Compound & Case & Functional & Remark & Result \\
\hline
alpha-cristobalite SiO$_{2}$ (101) surface, single silanol coverage 4.9 /nm² & reaction O-Sb(NMe2)2* + H2O → O-Sb(NMe2)(OH)* + HNMe2 (co-reactant's ligand exchange; following O-H* + Sb(NMe2)3 → O-Sb(NMe2)2* + HNMe2; the grafted Sb is bonded to one O of the surface), slab model with a 1.63 nm² lateral cell & RPBE//r²SCAN+rVV10 & r2SCAN+rVV10 missed its lab check on barriers; a higher saddle may lie on the way; other bonds change too; the saddle covers only a later part of the step & overall barrier (largest rise from any state to a later one, desorption included) 0.68 eV \\
outward diffusion of H at the Si/Ti-terminated C54-TiSi2(131) surface & axes a < b < c, the most weakly bound atom of an adsorbed layer of 9.5 H atoms/nm² (7 per cell), with the others left on the surface, from its most stable site 2.15 to 4.3 Å deep to that up to 2.15 Å deep & RPBE on rescaled rev-vdW-DF2 geometries & not checked against measurements & overall barrier (without zero-point energy) 0.46 eV \\